DFT results

r2SCAN with spin–orbit coupling run on glaserite-type K3NaCr2O8, n-type carriers (remark: The electrons are so heavy that they may hop rather than move in bands, which the calculation assumes) finished: Seebeck coefficient at 600 K (doping 1e+18 per cm³) = -826 μV/K, Seebeck coefficient at 600 K (doping 1e+19 per cm³) = -628 μV/K, Seebeck coefficient at 600 K (doping 1e+20 per cm³) = -430 μV/K, Seebeck coefficient at 600 K (doping 1e+21 per cm³) = -231 μV/K